Computed values

crystal, space group, case, theory, IP [eV]
CaP4, P21/c, "(001) surface, ending in P over P and P, from the bulk band edges", r²SCAN, 5.2
Cu2InAlSeS3, P1, "(100) surface, ending in Cu over S, from the bulk band edges", r²SCAN, 5.4
LaY3O6, C2, "(001) surface, ending in YO3 over 2 Y, from the bulk band edges", HSE, 5.7
T-yttrium tantalate, -, "(112) surface, outermost layer O, subsurface 2 O, from the bulk band edges", r²SCAN, 7.8
triclinic barium hexafluoroantimonate (BaSb2F12), "P-1, no. 2", "(001) surface, outermost layer F, subsurface F and F, from the bulk band edges", r2SCAN+rVV10, 11.3
tetragonal BaAl2Te4, "P4/nbm, no. 125", "(110) surface, outermost layer a half layer of Ba, subsurface Te, from the bulk band edges", r2SCAN+rVV10, 4.1
monoclinic Cu2ZnGeTeS3, "Cm, no. 8", "(20-1) surface, outermost layer Ge, subsurface 2 S, from the bulk band edges", r²SCAN, 5.3
monoclinic magnesium metaborate (MgB2O4), "C2/c, no. 15", "(100) surface, outermost layer B, subsurface 2 O, from the bulk band edges", r²SCAN, 7.1